Computed values

When an O atom (bonded to 3 In and 1 Ga; to 2 In and 1 Ga without the defect; 3.16 Å from the defect) at an O vacancy holding one H (charge -1; as H on metal; the missing O was bonded to 1 In and 2 Ga; nearest metals Ga at 1.7 Å, In at 1.9 Å, Ga at 2.1 Å, Ga at 3.1 Å and Ga at 3.6 Å) in amorphous In-Ga oxide (In:Ga = 1:5) is calculated with DFT-r2SCAN (remark: such values missed their lab check; a learned potential made the glass; metals trap two of the electrons, and in HSE06 such forms are almost never as stable as charge +1), the quadrupole coupling C_Q of ¹⁷O is -3.69 MHz and the field-gradient asymmetry η is 0.25.

We ran DFT-r2SCAN on an O atom (bonded to 1 In and 3 Ga; 2.78 Å from the defect) at an O vacancy with one H 2.7 Å away (charge -1; as H on metal; the missing O was bonded to 1 Ga and 2 Zn; the metals nearest to the vacant site are Ga at 1.4 Å, Zn at 1.8 Å, Ga at 2.9 Å, Zn at 3.4 Å and Ga at 3.7 Å) in low-density amorphous structure of InGaZnO4 at 5.53 grams per cubic centimetre (remark: such values missed their lab check; a learned potential made the glass; metals trap two of the electrons, and in HSE06 such forms are almost never as stable as charge +1) and found that its quadrupole coupling C_Q of ¹⁷O is 2.56 MHz and its field-gradient asymmetry η is 0.59.

When an O atom (bonded to 2 Ga and 1 Zn; 2.89 Å from the defect) at an O vacancy (charge 0; the missing O was bonded to 2 In and 2 Ga; nearest metals Ga at 1.7 Å, In at 1.9 Å, Ga at 2.6 Å, In at 2.7 Å and Ga at 3.6 Å) in a-In–Ga–Zn–O with cation ratio In:Ga:Zn = 2:3:1 is calculated with LAK on r2SCAN geometries (remark: such values missed their lab check; a learned potential made the glass), the quadrupole coupling C_Q of ¹⁷O is 5.86 MHz.

We ran DFT-r2SCAN on an O atom (bonded to 2 In and 2 Zn; 3.76 Å from the defect) at interstitial H (charge -1; as a hydroxyl; nearest metals Zn at 2.4 Å, In at 2.6 Å, In at 2.6 Å, In at 2.7 Å and In at 2.9 Å) in a-InZnO (In:Zn = 5:1) (remark: such values missed their lab check; a learned potential made the glass; metals trap two of the electrons, and in HSE06 such forms are almost never as stable as charge +1; includes a lasting rearrangement of the glass) and found that its quadrupole coupling C_Q of ¹⁷O is 2.56 MHz and its field-gradient asymmetry η is 0.80.

We ran HSE06 on r2SCAN geometries on an O atom (bonded to 2 In, 1 Ga and 1 Zn; 2.32 Å from the defect) at interstitial H (charge -1; as a hydroxyl; nearest metals In at 2.4 Å, Ga at 2.5 Å, Ga at 2.7 Å, In at 2.8 Å and In at 2.8 Å) in amorphous In-Ga-Zn oxide (In:Ga:Zn = 1:4:1) (remark: such values missed their lab check; a learned potential made the glass; metals trap two of the electrons, and in HSE06 such forms are almost never as stable as charge +1; includes a lasting rearrangement of the glass) and found that its quadrupole coupling C_Q of ¹⁷O is 3.80 MHz.

When an O atom (bonded to 2 In and 1 Ga at 1.86 to 2.17 Å) in amorphous In-Ga oxide (In:Ga = 2:1) (defect-free, quenched sample 3) is calculated with HSE06 on r2SCAN geometries (remark: such values missed their lab check; a learned potential made the glass), the quadrupole coupling C_Q of ¹⁷O is -4.56 MHz.

When an O atom (bonded to 3 Ga; 3.05 Å from the defect) at interstitial H (charge -1; as a hydroxyl; nearest metals Ga at 2.4 Å, Ga at 2.5 Å, Ga at 2.7 Å, Ga at 2.7 Å and Ga at 2.8 Å) in non-crystalline Ga2O3 is calculated with HSE06 on r2SCAN geometries (remark: such values missed their lab check; a learned potential made the glass; metals trap two of the electrons), the quadrupole coupling C_Q of ¹⁷O is 6.07 MHz.

When an O atom (bonded to 2 Ga and 2 Zn at 1.85 to 2.36 Å) in amorphous Ga-Zn oxide (Ga:Zn = 2:1) (defect-free, quenched sample 3) is calculated with HSE06 on r2SCAN geometries (remark: such values missed their lab check; a learned potential made the glass), the quadrupole coupling C_Q of ¹⁷O is -4.41 MHz.

When an O atom (bonded to 4 In at 2.15 to 2.56 Å) in a-In–Ga–Zn–O with cation ratio In:Ga:Zn = 3:2:1 (quenched structure 3, no defects) is calculated with DFT-r2SCAN (remark: such values missed their lab check; a learned potential made the glass), the quadrupole coupling C_Q of ¹⁷O is 3.61 MHz and the field-gradient asymmetry η is 0.32.

We ran HSE06 on r2SCAN geometries on an O atom (bonded to 4 In; 2.93 Å from the defect) at an O vacancy (charge +2; the missing O was bonded to 1 In and 3 Zn; nearest metals Zn at 1.8 Å, Zn at 2.0 Å, In at 2.7 Å, Zn at 2.7 Å and In at 3.3 Å) in amorphous In-Zn oxide (In:Zn = 2:1) (remark: such values missed their lab check; a learned potential made the glass) and found that its quadrupole coupling C_Q of ¹⁷O is 2.02 MHz.

We ran HSE06 on r2SCAN geometries on an O atom (bonded to 3 Ga at 1.83 to 1.87 Å) in amorphous In-Ga oxide (In:Ga = 1:2) (defect-free, quenched sample 7) (remark: such values missed their lab check; a learned potential made the glass) and found that its quadrupole coupling C_Q of ¹⁷O is 5.71 MHz.

We ran DFT-r2SCAN on an O atom (bonded to 3 In and 1 Zn; 2.59 Å from the defect) at an O vacancy (charge 0; the missing O was bonded to 4 In; nearest metals In at 1.5 Å, In at 1.9 Å, In at 2.4 Å, In at 2.6 Å and In at 3.7 Å) in a-In–Ga–Zn–O with cation ratio In:Ga:Zn = 10:1:1 (remark: such values missed their lab check; a learned potential made the glass; includes a lasting rearrangement of the glass) and found that its quadrupole coupling C_Q of ¹⁷O is -2.73 MHz and its field-gradient asymmetry η is 0.82.